formula & case & functional & remark & stable charge state at the a-Si3N4 VBM [e] & stable charge state at the CBM of amorphous Si3N4 [e] \\
\hline
extra O atom at an interstitial site near the SiO2/Si3N4 interface & d = 5.5 Å from interface 1 into a-SiO2, bonding: 2 Si (q = 0), 2 Si (q = -2) & r²SCAN & one site in one model; shallow levels aren't counted; the defect moves or rebonds away from this site; its depth differs with its charge & 0.00 & -2 \\